Simulation summary

r2SCAN ΔSCF on r2SCAN+rVV10 geometries predicts that a Ti atom (in F2HOTi; bonded to 2 F and O, and to 2 O of the surface) of the adsorbed product of the step O-TiF3* + H2O → O-TiF2(OH)* + HF (earlier: TiF4 binds at O-H and loses F as HF) on TiO$_2$(001) (anatase, hydroxylated, terminal OH at 4.7 nm⁻²) (surface coverage 0.78 nm⁻²) (remark: not checked against measurements; the real surface's full reconstruction is left out; the product may have lower forms; less sure for a transition metal in a compound) has a ΔBE_initial(Ti 2p3/2) vs. Ti bonded to 4 F in TiF$_4$(g) of -0.91 eV.

r2SCAN ΔSCF on r2SCAN+rVV10 geometries gives a Ti atom (in Cl3H5HfN3Ti; bonded to 2 N and 3 Cl, and to N of the surface) of the adsorbed product of the step Hf-N-H* + TiCl4 → Hf-N-TiCl3* + HCl (earlier: HfCl4 binds at N-H and loses Cl as HCl, then NH3 replaces the grafted group's Cl with NH2, releasing HCl (three times)) on (0001) face of beta-Si$_3$N$_4$ bearing 6.0 NH$_2$ and 6.0 NH species per square nanometre (surface coverage 0.67 nm⁻²) (remark: not checked against measurements; the product may have lower forms; less sure for a transition metal in a compound) a ΔBE_initial(Ti 2p3/2) vs. Ti bonded to 4 Cl in TiCl$_4$(g) of -2.99 eV.